According to r2SCAN meta-GGA, AgB<sub>3</sub>O<sub>5</sub> (Pna2<sub>1</sub>, orthorhombic) has a magnetic moment of 0.00 μB per atom. According to r2SCAN meta-GGA, W<sub>3</sub>TeS<sub>5</sub> (P31m, trigonal) has a magnetic moment of 0.00 μB per atom. According to r2SCAN meta-GGA, MnAl<sub>31</sub>O<sub>47</sub>F (P1, triclinic) has a K<sub>0</sub> of 248 GPa. According to r2SCAN meta-GGA, a (010) slab of C49 zirconium disilicide has an adsorption energy of the undissociated H<sub>2</sub> molecule with the r²SCAN meta-GGA of -0.07 eV. At the r2SCAN meta-GGA level, a (011) slab of Gd<sub>16</sub>Si<sub>8</sub>O<sub>39</sub> (P1, triclinic) shows a surface energy σ of 0.89 J/m^2. At the r2SCAN meta-GGA level, Sr<sub>7</sub>La<sub>5</sub>Os<sub>4</sub>O<sub>24</sub> (P1, triclinic) shows an E<sub>f</sub> of -2.68 eV/atom. At the r²SCAN+D4 level, ZrSb3 (Pmc21) shows a magnetic moment of 0.00 μB per atom. At the r²SCAN+U level, RhTiCl<sub>6</sub> (C2, monoclinic) shows a largest atomic magnetic moment of 0.82 μB, a μ_0M_s of 0.00 T and an energetic preference for ferromagnetism over the lowest-lying alternative ordering of -1 meV per magnetic atom.